First-principles data

compound, symmetry, case, method, remark, Fermi contact term for ⁶⁹Ga [MHz], ⁶⁹Ga anisotropic hyperfine parameter b (A∥ = a + 2b) [MHz]
GaN, -, "calcium substituting for gallium (CaGa), charge 0, spin 1/2, about Cs symmetry, nucleus: Ga with 4 N at 1.93 to 1.96 Å, 1.96 Å from the atom with the most spin, mean of 2 alike", r2SCAN on HSE06 geometries, the isotropic part lacks core polarization; in a test radical the isotropic part was over 25% off the all-electron value, -90.1, 2.16
β-Ga2O3, C2/m, "calcium–indium complex (CaGa–InGa), charge +1, spin 1, on the Ga site with 6 O at a mean 2.00 Å and the Ga site with 6 O at a mean 2.00 Å, about C1 symmetry, nucleus: Ga with 6 O at 1.92 to 2.08 Å, 2.08 Å from the atom with the most spin", DD-PBE0 on HSE06 geometries, the isotropic part lacks core polarization, -20.1, -0.25